Computed values

Si-C oxidation in Si(OH)F2-CH2SiH3 (SiC or SiCO cluster model) by peroxyethanoic acid, aqueous (stepwise oxidation mechanism, 3 additional explicit waters, etchant concentration 1 mol/L) was studied in ωB97M-V/SMD//B3LYP-D4 (remark: this method missed its lab check; probably too high, as this functional overestimates saddles with a long O-O bond), where its Gibbs energy of the third transition state relative to the separated reactants (C-O forms, Si-C breaks and O-O breaks, 25 °C) equals 123.6 kJ/mol.

Within r2SCAN-D4/SMD//B3LYP-D4, the Si-N bond-breaking reaction in wet etching of silicon nitride by aqueous F⁻ (cluster model Si(NH2)2(OH)-NHSiH3) (explicit solvation by 6 further H2O, 1 mol dm⁻³ etchant, by an associative mechanism) (remark: this method missed its lab check; in ωB97M-V/SMD it lies below a neighboring minimum, so is no barrier from that side) is found to have a ΔG(isolated reactants → TS3) at 25 °C with Si-N bond breaking and H transfer in TS3 of 28.0 kJ mol⁻¹.

Within PBE0-D3(BJ)/SMD//B3LYP-D4, HF2⁻-mediated Ti–O bond cleavage in the TiF3-OSi(OH)3 cluster model of titanium silicate in aqueous solution (pathway with the entering group first bound to the metal, at 1 M etchant with 3 more explicit waters) (remark: this method missed its lab check; in ωB97M-V/SMD it lies below a neighboring minimum, so is no barrier from that side; includes the metal's uptake of water; the metal may hold too few waters; forms with a further bridge, which can be much lower, were left out) is found to have a free energy of the third activated complex (H transfer) relative to the sum of the individual reactant free energies at 25 °C of -75.9 kJ mol⁻¹.

Within r2SCAN-D4/SMD//B3LYP-D4, the aqueous wet-etch step cleaving the Ta-N bond of TaO(OH)2-NHTaO(OH)2 with HO2⁻ as an intact O-O-bonded species, TaO(OH)2-NHTaO(OH)2 representing the oxidised surface of Ta nitride (pathway with the entering group first bound to the metal, at 1 M etchant with 3 more explicit waters) (remark: this method missed its lab check; in ωB97M-V/SMD it lies below a neighboring minimum, so is no barrier from that side; includes the metal's uptake of water; the metal may hold too few waters; forms with a further bridge, which can be much lower, were left out) is found to have a free energy of the third activated complex (H transfer) relative to the sum of the individual reactant free energies at 25 °C of -197.6 kJ mol⁻¹.

the aqueous cleavage of the Si-Ge bond of Si(GeH3)(OH)2-GeH3 (a cluster model of SiGe) by water (4 further explicit waters, in pure water, associative path) was studied in ωB97M-V/SMD//B3LYP-D4 (remark: this method missed its lab check; in ωB97M-V/SMD it lies below a neighboring minimum, so is no barrier from that side), where its free energy of the third activated complex (H transfer) relative to the sum of the individual reactant free energies at 25 °C equals 43.7 kJ mol⁻¹.

Within ωB97M-V/SMD//B3LYP-D4, the aqueous cleavage of the Y-O bond of YF2(H2O)-OY(OH)2(H2O) (a cluster model of Y2O3) by H3PO4 (3 further explicit waters, etchant at 1 mol/L, a path on which the metal first binds the new group) (remark: this method missed its lab check; in ωB97M-V/SMD it lies below a neighboring minimum, so is no barrier from that side; includes the metal's uptake of water; the metal may hold too few waters; forms with a further bridge, which can be much lower, were left out) is found to have a G_rel of the 3rd TS (Y-O bond-breaking step, T = 25 °C, zero at isolated reactants) of -147.1 kJ mol⁻¹.

Within PBE0-D3(BJ)/SMD//B3LYP-D4, the aqueous cleavage of the Ge-O bond of Ge(OGeH3)2(OH)-OGeH3 (a cluster model of GeO2) by HF2⁻ (3 further explicit waters, etchant at 1 mol/L, associative path) (remark: this method missed its lab check; no saddle was found, so a constrained structure stands in for it) is found to have a G_rel of the 3rd TS (Ge-O bond-breaking step, T = 25 °C, zero at isolated reactants) of 35.9 kJ mol⁻¹.

aqueous-phase scission of the silicon–oxygen bond in SiF3-OSiH3 (a molecular model for SiO2) by the OH⁻ ion (explicit solvation by 4 further H2O, 1 mol dm⁻³ etchant, by an associative mechanism) was studied in PBE0-D3(BJ)/SMD//B3LYP-D4 (remark: this method missed its lab check; in ωB97M-V/SMD it lies below a neighboring minimum, so is no barrier from that side), where its TS3 Gibbs energy vs. free reactants (2 H transfers, 25 °C) equals -13.0 kJ mol⁻¹ and its ΔG(TS4) vs. separated reactants (H transfer, 25 °C) equals -15.9 kJ mol⁻¹.

the Si-N bond-breaking reaction in wet etching of silicon nitride by aqueous F⁻ (cluster model Si(NH2)2(OH)-NH2) (explicit solvation by 3 further H2O, 1 mol dm⁻³ etchant, by an associative mechanism) was studied in r2SCAN-D4/SMD//B3LYP-D4 (remark: this method missed its lab check; in ωB97M-V/SMD it lies below a neighboring minimum, so is no barrier from that side), where its free energy of the third activated complex (H transfer) relative to the sum of the individual reactant free energies at 25 °C equals 17.3 kJ mol⁻¹ and its fourth transition-state free energy with respect to infinitely separated reactants (silicon–nitrogen bond cleavage, 25 °C) equals 20.6 kJ mol⁻¹.

HF2⁻-mediated Hf–O bond cleavage in the HfF3-OSi(OH)3 cluster model of hafnium silicate in aqueous solution (pathway with the entering group first bound to the metal, at 1 M etchant with 3 more explicit waters) was studied in ωB97M-V/C-PCM//B3LYP-D4 (remark: this method missed its lab check; in ωB97M-V/SMD it lies below a neighboring minimum, so is no barrier from that side; includes the metal's uptake of water; the metal may hold too few waters; forms with a further bridge, which can be much lower, were left out), where its free energy of the third activated complex (H transfer) relative to the sum of the individual reactant free energies at 25 °C equals -184.8 kJ mol⁻¹.

Within ωB97M-V/C-PCM//B3LYP-D4, H2PO4⁻-mediated hydrolysis of the Si–O linkage in the SiO2 model compound Si(OSiH3)3-OH under aqueous conditions (explicit solvation by 3 further H2O, 1 mol dm⁻³ etchant, by an associative mechanism) (remark: this method missed its lab check; in ωB97M-V/SMD it lies below a neighboring minimum, so is no barrier from that side) is found to have a free energy of the third activated complex (H transfer) relative to the sum of the individual reactant free energies at 25 °C of 51.4 kJ mol⁻¹.

F⁻-mediated splitting of SiH2F-GeH3 (SiGe model cluster) at its Si–Ge bond under aqueous conditions (explicit solvation by 3 further H2O, 1 mol dm⁻³ etchant, by an associative mechanism) was studied in ωB97M-V/SMD//B3LYP-D4 (remark: this method missed its lab check; no saddle was found, so a constrained structure stands in for it), where its Gibbs energy ΔG of transition state 3 (silicon–oxygen bond formation) at 25 °C with respect to the reactants at infinite separation equals 28.5 kJ mol⁻¹.